DFT results

Formula	Space group	Functional	Result
Th₂Te₃Se₃	Pm, monoclinic	DFT (r2SCAN)	volumetric mass density 6.78 g cm⁻³; decomposition energy (negative if stable) 19 meV per atom; cohesion energy 4.70 eV per atom
Ti₁₁Ta₇Sn₉C₁₂	Cm, monoclinic	DFT (r2SCAN)	volumetric mass density 8.83 g cm⁻³; decomposition energy (negative if stable) 26 meV per atom; cohesion energy 6.54 eV per atom; density of states at the Fermi energy 0.41 per eV per atom
LiMgGaO₃	Cmc2₁, orthorhombic	r2SCAN+rVV10	volumetric mass density 3.76 g cm⁻³; decomposition energy (negative if stable) 75 meV per atom; cohesion energy 4.92 eV per atom
Ti₂AgC	P-3m1, trigonal	DFT (r2SCAN)	volumetric mass density 6.29 g cm⁻³; cohesion energy 5.50 eV per atom; density of states at the Fermi energy 0.50 per eV per atom
Th2Ir2In	Cmmm	DFT (r2SCAN)	volumetric mass density 13.18 g cm⁻³; decomposition energy (negative if stable) 39 meV per atom; cohesion energy 6.63 eV per atom; density of states at the Fermi energy 0.45 per eV per atom
LiCuZnSiS₄	I-4, tetragonal	DFT (r2SCAN)	volumetric mass density 3.29 g cm⁻³; decomposition energy (negative if stable) 12 meV per atom; cohesion energy 3.84 eV per atom
TaO(PO₄) (tantalum oxyphosphate)	Cmcm, orthorhombic	DFT (r2SCAN)	volumetric mass density 4.67 g cm⁻³; decomposition energy (negative if stable) -176 meV per atom; cohesion energy 6.43 eV per atom
Au8Ge5P11	P1	DFT (r2SCAN)	volumetric mass density 8.08 g cm⁻³; decomposition energy (negative if stable) 51 meV per atom; cohesion energy 3.62 eV per atom; density of states at the Fermi energy 0.24 per eV per atom